Simulation summary

formula & symmetry & theory & formation energy from the elements [eV atom⁻¹] \\
\hline
Tl2UOF5 & I4mm & r²SCAN+rVV10 & -2.9 \\